Computed values

With r²SCAN+rVV10, we obtain for La3 Mn1 S6 [No. 36] (temp. 300 K) an upper cut-off frequency enclosing 50% of the integrated spectral thermal conductivity κ(ω) for 100 nm grains of 41 cm-1 and an upper cut-off frequency enclosing 90% of the integrated spectral thermal conductivity κ(ω) for 100 nm grains of 112 cm-1.
With r2SCAN, we obtain for Cu1 O8 S2 Zn1 [No. 14] (temp. 600 K) an upper cut-off frequency enclosing 50% of the integrated spectral thermal conductivity κ(ω) for 100 nm grains of 68 cm-1 and an upper cut-off frequency enclosing 90% of the integrated spectral thermal conductivity κ(ω) for 100 nm grains of 279 cm-1.
Calculations on zircon-type thulium(III) phosphate (temp. 300 K) with r2SCAN yield an upper cut-off frequency enclosing 50% of the integrated spectral thermal conductivity κ(ω) for 100 nm grains of 88 cm-1 and an upper cut-off frequency enclosing 90% of the integrated spectral thermal conductivity κ(ω) for 100 nm grains of 205 cm-1.
Calculations on Gd<sub>2</sub>Si<sub>2</sub>O<sub>7</sub> (gadolinium disilicate) [No. 12] (temp. 600 K) with r2SCAN yield an upper cut-off frequency enclosing 50% of the integrated spectral thermal conductivity κ(ω) for 100 nm grains of 77 cm-1 and an upper cut-off frequency enclosing 90% of the integrated spectral thermal conductivity κ(ω) for 100 nm grains of 450 cm-1.
Calculations on Cu1 S7 Si1 Y3 [No. 173] (temp. 300 K) with r2SCAN yield an upper cut-off frequency enclosing 50% of the integrated spectral thermal conductivity κ(ω) for 100 nm grains of 52 cm-1 and an upper cut-off frequency enclosing 90% of the integrated spectral thermal conductivity κ(ω) for 100 nm grains of 132 cm-1.
Calculations on BiPtScO6 [P42nm] (at 300 K) with r2SCAN yield an upper cut-off frequency enclosing 50% of the integrated spectral thermal conductivity κ(ω) for 100 nm grains of 79 cm-1 and an upper cut-off frequency enclosing 90% of the integrated spectral thermal conductivity κ(ω) for 100 nm grains of 179 cm-1.
Calculations on Ag1 Mg2 O6 W1 [No. 1] (temp. 300 K) with r2SCAN yield an upper cut-off frequency enclosing 50% of the integrated spectral thermal conductivity κ(ω) for 100 nm grains of 67 cm-1 and an upper cut-off frequency enclosing 90% of the integrated spectral thermal conductivity κ(ω) for 100 nm grains of 210 cm-1.
With r²SCAN+rVV10, we obtain for Ba2MgAsP [Cmc21] (at 600 K) an upper cut-off frequency enclosing 50% of the integrated spectral thermal conductivity κ(ω) for 100 nm grains of 42 cm-1 and an upper cut-off frequency enclosing 90% of the integrated spectral thermal conductivity κ(ω) for 100 nm grains of 163 cm-1.
Calculations on Al<sub>2</sub>CO (aluminium monoxycarbide) [No. 115] (temp. 300 K) with r2SCAN yield an upper cut-off frequency enclosing 50% of the integrated spectral thermal conductivity κ(ω) for 100 nm grains of 231 cm-1 and an upper cut-off frequency enclosing 90% of the integrated spectral thermal conductivity κ(ω) for 100 nm grains of 367 cm-1.
With r²SCAN+rVV10, we obtain for Mn2 Te6 Ti1 [No. 12] (temp. 300 K) an upper cut-off frequency enclosing 50% of the integrated spectral thermal conductivity κ(ω) for 100 nm grains of 41 cm-1 and an upper cut-off frequency enclosing 90% of the integrated spectral thermal conductivity κ(ω) for 100 nm grains of 79 cm-1.
Calculations on Fe(SeO4)F [P-1] (at 600 K) with r²SCAN+U yield an upper cut-off frequency enclosing 50% of the integrated spectral thermal conductivity κ(ω) for 100 nm grains of 67 cm-1 and an upper cut-off frequency enclosing 90% of the integrated spectral thermal conductivity κ(ω) for 100 nm grains of 298 cm-1.
Calculations on As1 Cd1 P1 [No. 24] (temp. 300 K) with r2SCAN yield an upper cut-off frequency enclosing 50% of the integrated spectral thermal conductivity κ(ω) for 100 nm grains of 51 cm-1 and an upper cut-off frequency enclosing 90% of the integrated spectral thermal conductivity κ(ω) for 100 nm grains of 108 cm-1.
With r²SCAN+rVV10, we obtain for Hg1 Rb2 Sn1 Te4 [No. 121] (temp. 300 K) an upper cut-off frequency enclosing 50% of the integrated spectral thermal conductivity κ(ω) for 100 nm grains of 29 cm-1 and an upper cut-off frequency enclosing 90% of the integrated spectral thermal conductivity κ(ω) for 100 nm grains of 70 cm-1.
With r2SCAN, we obtain for Ba3 O7 Sr4 [No. 71] (temp. 300 K) an upper cut-off frequency enclosing 50% of the integrated spectral thermal conductivity κ(ω) for 100 nm grains of 72 cm-1 and an upper cut-off frequency enclosing 90% of the integrated spectral thermal conductivity κ(ω) for 100 nm grains of 292 cm-1.
Calculations on Li2CdZrF8 [I-4] (at 300 K) with r2SCAN yield an upper cut-off frequency enclosing 50% of the integrated spectral thermal conductivity κ(ω) for 100 nm grains of 56 cm-1 and an upper cut-off frequency enclosing 90% of the integrated spectral thermal conductivity κ(ω) for 100 nm grains of 215 cm-1.
Calculations on Al1 Gd3 S7 V1 [No. 173] (temp. 300 K) with r2SCAN yield an upper cut-off frequency enclosing 50% of the integrated spectral thermal conductivity κ(ω) for 100 nm grains of 45 cm-1 and an upper cut-off frequency enclosing 90% of the integrated spectral thermal conductivity κ(ω) for 100 nm grains of 153 cm-1.
Calculations on MgIn<sub>2</sub>O<sub>4</sub> (magnesium indate) [No. 91] (temp. 600 K) with r2SCAN yield an upper cut-off frequency enclosing 50% of the integrated spectral thermal conductivity κ(ω) for 100 nm grains of 68 cm-1 and an upper cut-off frequency enclosing 90% of the integrated spectral thermal conductivity κ(ω) for 100 nm grains of 149 cm-1.
With r²SCAN+U, we obtain for Ba1 Fe4 O7 [No. 176] (temp. 600 K) an upper cut-off frequency enclosing 50% of the integrated spectral thermal conductivity κ(ω) for 100 nm grains of 67 cm-1 and an upper cut-off frequency enclosing 90% of the integrated spectral thermal conductivity κ(ω) for 100 nm grains of 276 cm-1.
Calculations on X2-scandium monosilicate (temp. 600 K) with r2SCAN yield an upper cut-off frequency enclosing 50% of the integrated spectral thermal conductivity κ(ω) for 100 nm grains of 79 cm-1 and an upper cut-off frequency enclosing 90% of the integrated spectral thermal conductivity κ(ω) for 100 nm grains of 415 cm-1.
Calculations on Ca2 Se6 Tl3 U1 [No. 12] (temp. 300 K) with r²SCAN+rVV10 yield an upper cut-off frequency enclosing 50% of the integrated spectral thermal conductivity κ(ω) for 100 nm grains of 26 cm-1 and an upper cut-off frequency enclosing 90% of the integrated spectral thermal conductivity κ(ω) for 100 nm grains of 127 cm-1.
With r²SCAN+rVV10, we obtain for Ba2 Mg1 P2 [No. 36] (temp. 600 K) an upper cut-off frequency enclosing 50% of the integrated spectral thermal conductivity κ(ω) for 100 nm grains of 49 cm-1 and an upper cut-off frequency enclosing 90% of the integrated spectral thermal conductivity κ(ω) for 100 nm grains of 179 cm-1.
With r²SCAN+U, we obtain for Fe1 Mn1 O6 Sb1 [No. 102] (temp. 300 K) an upper cut-off frequency enclosing 50% of the integrated spectral thermal conductivity κ(ω) for 100 nm grains of 126 cm-1 and an upper cut-off frequency enclosing 90% of the integrated spectral thermal conductivity κ(ω) for 100 nm grains of 279 cm-1.
Calculations on Ba1 Mo1 O6 Pd1 [No. 149] (temp. 600 K) with r2SCAN yield an upper cut-off frequency enclosing 50% of the integrated spectral thermal conductivity κ(ω) for 100 nm grains of 60 cm-1 and an upper cut-off frequency enclosing 90% of the integrated spectral thermal conductivity κ(ω) for 100 nm grains of 264 cm-1.
With r2SCAN, we obtain for Er3 Ga1 Ni1 S7 [No. 173] (temp. 300 K) an upper cut-off frequency enclosing 50% of the integrated spectral thermal conductivity κ(ω) for 100 nm grains of 43 cm-1 and an upper cut-off frequency enclosing 90% of the integrated spectral thermal conductivity κ(ω) for 100 nm grains of 109 cm-1.